Computed values

| crystal | case | theory | remark | C 1s binding energy shift relative to C bonded to 3 H and C in gas-phase ethanethiol [eV] |
|---|---|---|---|---|
| aminated monoclinic HfO2(001), with 3.8 bridging NH2 and 3.8 bridging OH per nm² | C atom (bonded to 3 H and C) of intact adsorbed EtSH, coverage 0.95 per nm² | PBEsol ΔSCF on r2SCAN+rVV10 geometries | not checked against measurements; the surface is metastable, as it has a lower form | -0.77 |